Relaxed structures from a DFT study of the aqueous cleavage of the Si-Si bond of Si(OH)-Si at a corner of a ten-atom cage cut from silicon and capped with H, as on a (111) face (a cluster model of silicon) by HF with H3O⁺; 3 further explicit waters, its parts already together

They can include metastable forms and fragments. Learned potentials proposed many of the starting structures.

The reactants' complex (1 F, 26 H, 5 O and 10 Si atoms, charge +1, singlet), relaxed in B3LYP-D4 in a continuum of water:
42
pbc="F F F"
O 1.509 -0.759 1.591
Si 0.508 -0.653 0.23
Si -1.153 -2.298 0.437
Si -2.582 -2.197 -1.424
Si -1.34 -2.582 -3.379
Si 0.328 -0.944 -3.595
Si -0.675 1.176 -3.71
Si -1.919 1.572 -1.759
Si -3.577 -0.074 -1.533
Si -0.487 1.475 0.099
Si 1.751 -1.036 -1.728
F 1.551 2.474 3.93
O 0.688 0.058 3.883
O 3.911 0.43 1.317
O 2.906 2.842 2.017
O -1.867 0.079 3.834
H 2.421 -0.372 1.502
H -1.935 -2.084 1.687
H -0.514 -3.641 0.521
H -3.638 -3.242 -1.284
H -2.241 -2.538 -4.563
H -0.717 -3.934 -3.323
H 1.125 -1.193 -4.831
H 0.373 2.223 -3.86
H -1.567 1.243 -4.901
H -2.553 2.921 -1.829
H -4.369 0.176 -0.296
H -4.508 -0.016 -2.695
H -1.253 1.756 1.346
H 0.575 2.515 -0.024
H 2.409 -2.37 -1.65
H 2.82 -0.004 -1.844
H 4.623 0.11 1.896
H 1.006 1.011 3.938
H -0.343 0.066 3.861
H 1.015 -0.306 2.982
H 4.271 0.378 0.415
H 3.304 1.978 1.727
H 2.363 3.149 1.271
H 2.149 2.644 3.062
H -2.166 0.737 3.184
H -2.199 -0.77 3.496

The products' complex (1 F, 26 H, 5 O and 10 Si atoms, charge +1, singlet), relaxed in B3LYP-D4 in a continuum of water:
42
pbc="F F F"
O -2.285 0.644 -1.454
Si -1.502 -0.791 -1.229
Si -1.4 -1.396 1.055
Si 0.295 -2.974 1.488
Si 1.033 -3.977 -0.503
Si 2.023 -2.37 -1.9
Si 3.801 -1.313 -0.789
Si 3.092 -0.3 1.207
Si 2.088 -1.92 2.578
Si 1.615 1.467 0.764
Si 0.43 -0.778 -2.586
F -2.441 -1.971 -1.886
O -4.069 1.398 0.398
O -1.024 2.995 -2.035
O -2.145 2.721 1.839
O -0.879 4.116 0.195
H -1.473 2.126 -1.882
H -2.726 -1.983 1.398
H -1.2 -0.19 1.9
H -0.264 -4.022 2.39
H -0.119 -4.609 -1.203
H 2.024 -5.042 -0.186
H 2.557 -3.041 -3.121
H 4.847 -2.326 -0.471
H 4.408 -0.294 -1.691
H 4.28 0.263 1.913
H 1.598 -1.29 3.835
H 3.111 -2.94 2.943
H 2.261 2.499 -0.088
H 1.149 2.098 2.026
H -0.029 -1.104 -3.966
H 1.022 0.586 -2.606
H 0.424 0.959 0.042
H -2.992 0.915 -0.807
H -4.51 0.659 0.851
H -4.787 1.97 0.081
H -0.137 2.772 -2.362
H -1.417 3.527 0.89
H -2.86 2.224 1.369
H -1.565 2.042 2.22
H -0.931 3.659 -0.758
H -1.304 4.99 0.141

The reactants' complex (1 F, 26 H, 5 O and 10 Si atoms, charge +1, singlet), relaxed in B3LYP-D4 in a continuum of water:
42
pbc="F F F"
O 2.085 -0.91 0.135
Si 0.547 -0.346 -0.49
Si 0.781 1.906 -1.095
Si -1.292 2.605 -1.953
Si -1.825 1.315 -3.842
Si -2.002 -0.948 -3.24
Si -3.676 -1.199 -1.613
Si -3.143 0.082 0.281
Si -2.954 2.345 -0.314
Si -1.091 -0.642 1.165
Si 0.053 -1.671 -2.361
F 0.649 2.671 3.226
O 2.388 0.975 3.372
O 1.583 -1.571 3.876
O 3.873 0.657 0.994
O 2.132 -3.032 1.503
H 2.834 -0.266 0.459
H 1.169 2.705 0.097
H 1.849 2.026 -2.124
H -1.176 4.042 -2.337
H -0.771 1.482 -4.88
H -3.119 1.782 -4.41
H -2.329 -1.769 -4.441
H -3.801 -2.633 -1.233
H -4.982 -0.75 -2.169
H -4.2 -0.083 1.32
H -4.254 2.833 -0.851
H -2.61 3.156 0.886
H -0.736 0.141 2.377
H -1.148 -2.084 1.527
H 1.141 -1.528 -3.366
H -0.024 -3.096 -1.94
H 2.057 0.052 3.536
H 1.354 1.953 3.267
H 1.721 -2.137 3.088
H 2.928 0.923 2.555
H 0.639 -1.648 4.081
H 2.134 -1.805 0.663
H 4.736 0.222 1.103
H 4.038 1.434 0.433
H 1.466 -3.681 1.219
H 2.982 -3.505 1.493

An intermediate (1 F, 26 H, 5 O and 10 Si atoms, charge +1, singlet), relaxed in B3LYP-D4 in a continuum of water:
42
pbc="F F F"
O -2.25 0.442 -0.414
Si -0.743 -0.259 0.075
Si -0.621 -2.6 0.29
Si 1.265 -3.28 1.522
Si 3.174 -2.104 0.831
Si 2.944 0.185 1.292
Si 2.469 0.504 3.566
Si 0.434 -0.563 4.024
Si 0.836 -2.86 3.787
Si -1.19 0.146 2.472
Si 1.182 1.096 0.028
F -0.518 -0.521 -1.814
O -0.192 0.893 -3.797
O -2.715 0.819 -4.569
O -0.454 3.335 -2.818
O -2.731 2.1 -2.244
H -2.864 0.665 0.302
H -1.823 -3.077 1.038
H -0.616 -3.329 -1.012
H 1.487 -4.741 1.306
H 3.386 -2.302 -0.632
H 4.376 -2.64 1.531
H 4.212 0.887 0.931
H 3.563 -0.047 4.416
H 2.377 1.965 3.845
H 0.019 -0.269 5.429
H 1.987 -3.283 4.636
H -0.351 -3.654 4.214
H -1.395 1.604 2.762
H -2.472 -0.496 2.917
H 1.692 1.361 -1.348
H 0.851 2.429 0.617
H -3.124 -0.061 -4.614
H -1.085 0.825 -4.255
H -0.287 0.304 -2.949
H -0.137 1.844 -3.471
H -3.027 1.299 -5.355
H -2.856 1.606 -3.111
H -0.512 4.075 -3.445
H 0.133 3.636 -2.104
H -2.51 1.396 -1.503
H -1.912 2.668 -2.375

An intermediate (1 F, 26 H, 5 O and 10 Si atoms, charge +1, singlet), relaxed in B3LYP-D4 in a continuum of water:
42
pbc="F F F"
O 2.209 -0.446 0.279
Si 0.611 0.407 0.023
Si 0.578 2.295 -1.379
Si -1.586 2.68 -2.218
Si -2.014 1.11 -3.904
Si -1.829 -1.021 -2.946
Si -3.621 -1.226 -1.449
Si -3.258 0.282 0.309
Si -3.181 2.482 -0.506
Si -1.218 -0.281 1.336
Si 0.219 -1.2 -1.797
F 1.197 1.475 1.403
O 2.301 0.507 3.481
O 1.536 -1.871 3.683
O 4.273 0.405 1.726
O 2.081 -2.875 1.152
H 2.964 -0.03 0.798
H 1.058 3.536 -0.708
H 1.48 2.049 -2.542
H -1.64 4.064 -2.776
H -1.02 1.287 -5.001
H -3.37 1.317 -4.486
H -1.945 -2.063 -4.011
H -3.696 -2.608 -0.896
H -4.914 -0.941 -2.132
H -4.353 0.171 1.317
H -4.522 2.867 -1.029
H -2.847 3.418 0.605
H -1.196 0.282 2.716
H -1.173 -1.767 1.472
H 1.282 -1.109 -2.849
H 0.283 -2.618 -1.314
H 1.952 -0.485 3.582
H 1.745 0.939 2.759
H 1.667 -2.305 2.807
H 3.197 0.446 3.04
H 0.588 -1.948 3.879
H 2.181 -1.431 0.541
H 4.994 -0.247 1.732
H 4.686 1.255 1.499
H 1.399 -3.415 0.719
H 2.903 -3.389 1.085
